Computed values

G0W0@ωB97X-D3(BJ)//ωB97X-D3(BJ) run on gaseous Cu(hfac)(vtms), name: (hexafluoroacetylacetonato)(vinyltrimethylsilane)copper (remark: not checked against measurements) finished: BE of occupied level 7 (levels counted from the highest, degeneracies grouped) = 11.1 eV, BE of occupied level 8 (levels counted from the highest, degeneracies grouped) = 11.2 eV, BE of occupied level 9 (levels counted from the highest, degeneracies grouped) = 11.5 eV, BE of occupied level 10 (levels counted from the highest, degeneracies grouped) = 11.7 eV, BE of occupied level 11 (levels counted from the highest, degeneracies grouped) = 12.5 eV, BE of occupied level 12 (levels counted from the highest, degeneracies grouped) = 13.9 eV
rev-vdW-DF2 run on MoSi2(110) surface step CH3CCH3(a) → CH3CCH2(a) + H(a) (tetragonal phase, Mo/Si-terminated) (remark: this method missed its lab check) finished: Ea from the adsorbed reactant = 0.65 eV
DFT-HSE06 run on alpha-Al2O3 (R-3c), Hf on Al's site next to Si on Al's site, charge -1, spin 1/2, about C3 symmetry, nucleus: Hf with 6 O at 1.99 to 2.22 Å, part of the defect, 2.66 Å from the atom with the most spin (remark: this charge is never the stable one; the isotropic part lacks core polarization) finished: ¹⁷⁷Hf HFC principal value Aii (lowest in magnitude) = 27.0 MHz, intermediate-magnitude principal value of the ¹⁷⁷Hf hyperfine tensor = 27.0 MHz, ¹⁷⁷Hf principal hyperfine coupling constant (largest in magnitude) = 31.9 MHz
ωB97M-V//ωB97X-D3(BJ) run on gas-phase abstraction reaction of CoCl2 with SiCl3 to give CoCl and SiCl4 finished: ratio of the Eckart tunneling-corrected to the uncorrected rate constant for the highest TS at 100 °C = 1, ratio of the Eckart tunneling-corrected to the uncorrected rate constant for the highest TS at 200 °C = 1, ratio of the Eckart tunneling-corrected to the uncorrected rate constant for the highest TS at 300 °C = 1, ratio of the Eckart tunneling-corrected to the uncorrected rate constant for the highest TS at 400 °C = 1
a mean-field microkinetic model on r2SCAN+rVV10//rev-vdW-DF2 (worse than guessing on published processes) run on RhCp(C2H4)2/O3 thermal ALD process for Rh on Rh(100), doses: 10 Pa for 2 s then 100 Pa for 10 s, with 5 s purges (remark: this model missed its lab check; the precursor already loosens a ligand as it lands; the model has no sink for the precursor's carbon, so any that stays limits growth; saturation is unsure, as dense layers rebuild the surface) finished: T_low of the atomic layer deposition window, scanned from 50 to 400 °C = 150 °C
HSE06 ΔSCF on r2SCAN+rVV10 geometries run on Si0.5Ge0.5(100)-(2×1):H with one H per dimer atom, Si atom (in SiH3; bonded to 3 H, and to Si of the surface) of the adsorbed product of the step Si-H* + SiH3(NiPr2) → Si-SiH3* + HNiPr2, at a coverage of 0.82/nm² (remark: its lab check passed, but had no case like this; one random arrangement of the alloy; the product may have lower forms) finished: binding energy Eb of the silicon 2p3/2 level with respect to the vacuum level of the surface without adsorbates (calibrated to one measured line) = 104.78 eV, Si 2p3/2 core-level shift with respect to the substrate line = 0.78 eV
ωB97M-V//ωB97X-D3(BJ) run on the gas-phase protolysis Ir(cod)Cp + CH3OH → Ir(CH3O)(cod) + CpH, cod: 1,5-cyclooctadiene finished: ratio of the Eckart tunneling-corrected to the uncorrected rate constant for the highest TS at 100 °C = 1, ratio of the Eckart tunneling-corrected to the uncorrected rate constant for the highest TS at 200 °C = 1, ratio of the Eckart tunneling-corrected to the uncorrected rate constant for the highest TS at 300 °C = 1, ratio of the Eckart tunneling-corrected to the uncorrected rate constant for the highest TS at 400 °C = 1
rev-vdW-DF2 run on unmodified aluminum (111), ordered monolayer of the phosphonic acid C6H6F9O3P (R-PO(OH)2 → RPO3H* + ½ H2, R = 1H,1H,2H,2H-perfluorohexyl), coverage 3.63 molecules nm⁻², 1 per surface cell (remark: this kind of calculation missed its lab check; such tilts were far too large) finished: off-normal tilt of the molecular chains = 35 deg